First-principles data

Q: What does DD-PBE0 on HSE06 geometries give for a silicon–oxygen defect pair (Si_B–O_N) in hexagonal boron nitride (at the measured lattice, charge -1, spin 1/2, about C1 symmetry, nucleus: B with 3 N at 1.43 to 1.46 Å, 2.69 Å from the atom with the most spin) (remark: this charge is never the stable one)?
A: The isotropic component of the boron-11 hyperfine interaction is 12.1 MHz, the ¹¹B anisotropic hyperfine constant b (A∥ = a + 2b) is 0.95 MHz, the boron-11 quadrupole coupling constant (QCC) is 3.73 MHz and the spin density integrated over the atom's Voronoi cell is 0.008 electrons.